First-principles data

| Compound | Symmetry | Case | Method | Remark | Result |
|---|---|---|---|---|---|
| MoCuAl | P4/nmm, tetragonal | - | r2SCAN+SOC | - | density of states within about 0.2 eV of the Fermi level 0.373 states/eV per atom |
| RuCuAl6 | Fm-3m, cubic | - | SCAN | doubtful | density of states within about 0.2 eV of the Fermi level 0.368 states/eV per atom |
| 1T-SiTe2 | P-3m1, trigonal | +2.4% equibiaxial strain in (0001) | DFT (r2SCAN) | - | density of states within about 0.2 eV of the Fermi level 0.458 states/eV per atom; mean Fermi velocity 3.845 10⁵ m/s |
| LaOsSi3 | I4mm | - | DFT (PBEsol) | - | density of states within about 0.2 eV of the Fermi level 0.366 states/eV per atom |
| TiGaAl | P-6m2, hexagonal | - | SCAN | - | density of states within about 0.2 eV of the Fermi level 0.834 states/eV per atom; mean Fermi velocity 2.955 10⁵ m/s |
| Ga4N2PSb | Cm, monoclinic | - | r2SCAN+SOC | - | density of states within about 0.2 eV of the Fermi level 0.238 states/eV per atom |
| TaZr2TiN4 | Cmmm, orthorhombic | - | DFT-LDA | - | density of states within about 0.2 eV of the Fermi level 0.415 states/eV per atom |
| Nb5In | P4/mmm, tetragonal | - | DFT (PBEsol) | - | density of states within about 0.2 eV of the Fermi level 0.760 states/eV per atom; shear modulus (Hill average) 51.49 GPa; Young's modulus (Hill average) 140.0 GPa; elastic constant C11 251.9 GPa; elastic constant C12 129.4 GPa; elastic constant C13 124.9 GPa |